Simulation summary

wurtzite AlN (P63mc), O on N's site next to Y on Al's site, charge 0, spin 1/2, about C1 symmetry, nucleus: Al with 4 N at 1.87 to 1.90 Å, 3.09 Å from the atom with the most spin by DD-PBE0 on HSE06 geometries (remark: this charge is never the stable one; the isotropic part lacks core polarization) -> ²⁷Al isotropic hyperfine coupling constant 30.7 MHz, ²⁷Al anisotropic hyperfine constant b (A∥ = a + 2b) 1.39 MHz
InP, C in an interstitial position (C<sub>i</sub>), neutral charge state, spin magnetic moment 2 μ<sub>B</sub> by PBEsol (partly with r²SCAN force constants) + T-matrix and Boltzmann transport (remark: the same calculation in r2SCAN missed its lab check; leaves out scattering by the defect's spin or reorientation) -> κ<sub>ph</sub> (T = 300 K, n<sub>def</sub> = 1 × 10¹⁷ cm⁻³) 50.8 W/m·K, phononic thermal conductivity at 300 K with 1 × 10¹⁸ defects per cubic centimeter 47.9 W/m·K, phonon thermal conductivity at 300 K and a defect density of 1 × 10¹⁹ cm⁻³ 35.7 W/m·K, κ<sub>latt</sub>(300 K) at a defect concentration of 1×10²⁰ cm⁻³ 19.3 W/m·K, 300 K lattice thermal conductivity at a defect density of 1E21 cm-3 8.48 W/m·K
gallium zinc oxide (amorphous, 1 Ga per 2 Zn), O atom (bonded to 1 Ga and 2 Zn; 3.50 Å from the defect) at an O vacancy holding one H (charge -1; as H on metal; the missing O was bonded to 1 Ga and 3 Zn; nearest metals Zn at 1.7 Å, Ga at 1.9 Å, Zn at 1.9 Å, Zn at 2.0 Å and Zn at 3.5 Å) by LAK on r²SCAN geometries (remark: such values missed their lab check; a learned potential made the glass; it may ionize in a larger cell; metals trap two of the electrons, and in HSE06 such forms are almost never as stable as charge +1) -> ¹⁷O quadrupole coupling constant (C_Q) 4.08 MHz
OH-terminated α-cristobalite SiO<sub>2</sub>(101) with 4.9 single Si-OH groups per nm², band of the O-H stretch of hydrogen-bonded OH bonded to Si (one mode per cell) at the reacting site before the step O-MoOCl3* + H2O → O-MoOCl2(OH)* + HCl (earlier: MoOCl4 binds at O-H and loses Cl as HCl), 1.6 nm² supercell by GGA-PBEsol (remark: not checked against measurements) -> integrated IR absorption intensity per cell, polarised along the surface normal 190 km/mol